Fr1 Nb1 O8 P2 in No. 12 by r2SCAN shifted to the HSE06 gap => index of refraction at 589 nm for light polarized 25° from the c-axis 1.76, index of refraction for b-polarized light (589 nm) 1.77, 589 nm refractive index along an indicatrix axis inclined at 28° to a 1.80
InPO4 in I-4 by r2SCAN shifted to the HSE06 gap => ordinary refractive index at 589 nm 1.56, refractive index at 589 nm for light polarized along c 1.54; vs experimental value: InPO4 (orthorhombic, Cmcm): refractive index = 1.618 (middle principal value)
Na2Ag2NpS4 in C2/m by r2SCAN shifted to the HSE06 gap => n(589 nm) nearly ⊥ ab 2.39, index of refraction for b-polarized light (589 nm) 2.61, 589 nm refractive index along an indicatrix axis inclined at 7° to a 2.83
NaNd(SeO4)2 in I-4m2 by r2SCAN shifted to the HSE06 gap => ordinary refractive index at 589 nm 1.71, refractive index at 589 nm for light polarized along c 1.80
Sr2PbUS6 in R3 by r2SCAN shifted to the HSE06 gap + spin-orbit coupling => ordinary refractive index at 589 nm 3.15, refractive index at 589 nm for light polarized along c 3.28
ZnPdBr6 in C2/m by r2SCAN+rVV10 shifted to the HSE06 gap => index of refraction for b-polarized light (589 nm) 2.84, index of refraction at 589 nm for light polarized 9° from the c-axis 2.99, n (λ = 589 nm, E nearly ⊥ bc) 3.54
O8 Pt3 Sr2 in No. 12 by r2SCAN shifted to the HSE06 gap => refractive index along a* (λ = 589 nm) 2.13, refractive index at 589 nm for light polarized along c 2.38, index of refraction for b-polarized light (589 nm) 2.39
Br2 F2 Pb1 Sr1 in No. 99 by r2SCAN shifted to the HSE06 gap => ordinary refractive index at 589 nm 2.07, refractive index at 589 nm for light polarized along c 1.97
Ca1 Ce1 K2 O4 in No. 10 by r2SCAN shifted to the HSE06 gap => index of refraction at 589 nm for light polarized 39° from the c-axis 1.79, index of refraction for b-polarized light (589 nm) 1.89, 589 nm refractive index along an indicatrix axis inclined at 21° to a 1.95
Cr(C3H6O)2(SCN)2 in No. 2 by r2SCAN+rVV10 shifted to the HSE06 gap => n(589 nm) at 49° from the b axis 1.65, index of refraction at 589 nm for light polarized 22° from the c-axis 1.70, 589 nm refractive index along an indicatrix axis inclined at 16° to a 2.13
Li1 Rb1 Te3 Zr1 in No. 11 by r2SCAN+rVV10 shifted to the HSE06 gap => 589 nm refractive index along an indicatrix axis inclined at 18° to a 2.94, index of refraction for b-polarized light (589 nm) 3.66, index of refraction at 589 nm for light polarized 38° from the c-axis 3.89
S6 Se3 Ta2 in No. 2 by r2SCAN+rVV10 shifted to the HSE06 gap => n(589 nm) at 19° from the b axis 3.12, index of refraction at 589 nm for light polarized 34° from the c-axis 3.87, 589 nm refractive index along an indicatrix axis inclined at 30° to a 4.29
Cs1 La2 Li1 Se4 in No. 63 by r2SCAN+rVV10 shifted to the HSE06 gap => index of refraction along a at a wavelength of 589 nm 2.51, index of refraction for b-polarized light (589 nm) 2.45, refractive index at 589 nm for light polarized along c 2.49
C22H28Cd3N2O14P2 in P-1 by r2SCAN+rVV10 shifted to the HSE06 gap => n(589 nm) at 27° from the b axis 1.67, index of refraction at 589 nm for light polarized 34° from the c-axis 1.74, 589 nm refractive index along an indicatrix axis inclined at 31° to a 1.81
Br12 Ca5 Ge1 in No. 12 by r2SCAN+rVV10 shifted to the HSE06 gap => n(589 nm, E ⊥ ab) 1.90, index of refraction along a at a wavelength of 589 nm 1.95, index of refraction for b-polarized light (589 nm) 1.95
C12H17PS in No. 1 by r2SCAN+rVV10 shifted to the HSE06 gap => 589 nm refractive index along an indicatrix axis inclined at 41° to a 1.69, n(589 nm) at 51° from the b axis 1.79, index of refraction at 589 nm for light polarized 27° from the c-axis 1.82